{"compound": "glassy InGaZnO₄", "system": "O atom (bonded to 1 In, 1 Ga and 1 Zn; 3.98 Å from the defect) at interstitial H (charge -1; as H on metal; nearest metals Zn at 1.7 Å, Zn at 1.7 Å, Ga at 2.2 Å, In at 2.8 Å and In at 3.0 Å)", "method": "HSE06 on r²SCAN geometries", "remark": "such values missed their lab check; a learned potential made the glass; usually not the lowest form at this charge", "quadrupole coupling C_Q of ¹⁷O [MHz]": 4.95}